Simulation summary

[scalar-relativistic ωB97M-V] P + V system (two neutral atoms in free space), lowest state found, referenced to the free atoms (remark: not checked against measurements): energy relative to the separated atoms at R = 0.15 Å = 11777.4 eV, energy relative to the separated atoms at R = 0.2 Å = 6746.3 eV, energy relative to the separated atoms at R = 0.25 Å = 4307.9 eV, energy relative to the separated atoms at R = 0.3 Å = 2895.0 eV, energy relative to the separated atoms at R = 0.35 Å = 1967.4 eV, energy relative to the separated atoms at R = 0.4 Å = 1380.7 eV
[scalar-relativistic MP2] He + Sr system (two neutral atoms in free space), lowest state found, referenced to the free atoms (remark: not checked against measurements): energy relative to the separated atoms at R = 0.3 Å = 684.3 eV, energy relative to the separated atoms at R = 0.35 Å = 496.3 eV, energy relative to the separated atoms at R = 0.4 Å = 369.3 eV, energy relative to the separated atoms at R = 0.45 Å = 277.7 eV, energy relative to the separated atoms at R = 0.5 Å = 210.6 eV, energy relative to the separated atoms at R = 0.6 Å = 125.3 eV
[scalar-relativistic LDA] an isolated pair of neutral Cr and Zn atoms, lowest electronic state found, relative to the separate atoms (remark: not checked against measurements): energy relative to the separated atoms at R = 0.6 Å = 620.9 eV, energy relative to the separated atoms at R = 0.7 Å = 355.3 eV, energy relative to the separated atoms at R = 0.8 Å = 216.1 eV, energy relative to the separated atoms at R = 0.9 Å = 135.2 eV, energy relative to the separated atoms at R = 1 Å = 85.63 eV, energy relative to the separated atoms at R = 1.1 Å = 54.80 eV
[scalar-relativistic r2SCAN] Pd + Os system (two neutral atoms in free space), lowest state found, referenced to the free atoms (remark: not checked against measurements; lacks spin-orbit coupling, which matters here): energy relative to the separated atoms at R = 1.1 Å = 150.3 eV, energy relative to the separated atoms at R = 1.2 Å = 92.10 eV, energy relative to the separated atoms at R = 1.3 Å = 56.34 eV, energy relative to the separated atoms at R = 1.4 Å = 34.34 eV, energy relative to the separated atoms at R = 1.5 Å = 20.45 eV, energy relative to the separated atoms at R = 1.6 Å = 11.79 eV
[scalar-relativistic Hartree-Fock] an isolated pair of neutral Si and Ga atoms, lowest electronic state found, relative to the separate atoms (remark: not checked against measurements): energy relative to the separated atoms at R = 0.5 Å = 856.4 eV, energy relative to the separated atoms at R = 0.6 Å = 501.3 eV, energy relative to the separated atoms at R = 0.7 Å = 286.7 eV, energy relative to the separated atoms at R = 0.8 Å = 167.8 eV, energy relative to the separated atoms at R = 0.9 Å = 103.2 eV, energy relative to the separated atoms at R = 1 Å = 66.70 eV
[scalar-relativistic Hartree-Fock] Hg + Tl system (two neutral atoms in free space), lowest state found, referenced to the free atoms (remark: not checked against measurements): energy relative to the separated atoms at R = 1 Å = 412.3 eV, energy relative to the separated atoms at R = 1.1 Å = 267.9 eV
[scalar-relativistic PBE0] Ar + Br system (two neutral atoms in free space), lowest state found, referenced to the free atoms (remark: not checked against measurements): energy relative to the separated atoms at R = 3 Å = 0.039 eV
[scalar-relativistic ωB97M-V] Ne + Cr system (two neutral atoms in free space), lowest state found, referenced to the free atoms (remark: not checked against measurements): energy relative to the separated atoms at R = 1.5 Å = 4.806 eV, energy relative to the separated atoms at R = 1.6 Å = 3.173 eV, energy relative to the separated atoms at R = 1.8 Å = 1.591 eV, energy relative to the separated atoms at R = 2 Å = 0.854 eV, energy relative to the separated atoms at R = 2.2 Å = 0.479 eV, energy relative to the separated atoms at R = 2.4 Å = 0.294 eV